[DFT (PBEsol)] zinc at the Σ5 (310)[001] symmetric tilt grain boundary in fcc rhodium, solute concentration at the boundary of 1 atom/0.91 nm² (remark: only its sign in r2SCAN was checked against measurements): Rice-Wang change in the work of separation per solute atom (negative if embrittling) (solute at its most stable site on either fracture surface) = -0.88 eV
[RPBE//rev-vdW-DF2] reaction cyclo[CH(SiCl)CHCHCHCH]* → cyclo[CH(Si)CHCHCHCH]* + Cl* on Si-terminated NiSi2(111) (remark: not checked against measurements): reaction energy (each species adsorbed separately) = -0.09 eV
[DFT (PBEsol)] alpha-quartz silica [P3_221], interstitial aluminum atom, at the global minimum of its migration energy profile (remark: a rival form or path lies close; not checked against measurements): lowest principal value of the elastic dipole (positive if it expands the crystal) (charge +3, Fermi level at the valence band top) = -3.2 eV, middle principal value of the elastic dipole (positive if it expands the crystal) (charge +3, Fermi level at the valence band top) = -1.1 eV, highest principal value of the elastic dipole (positive if it expands the crystal) (charge +3, Fermi level at the valence band top) = -0.5 eV
[r2SCAN+rVV10] unsupported (111) nanosheet of 5 cation layers taken from the cubic P-43m polymorph of HfO2, at -3% biaxial strain, bare, held to its symmetry (remark: not checked against measurements; keeps its phase only while its symmetry is held; the k-mesh can miss a band edge): electron affinity (from the bulk band edge, polarization's positive face) = 2.45 eV, electron affinity (from the bulk band edge, polarization's negative face) = 3.04 eV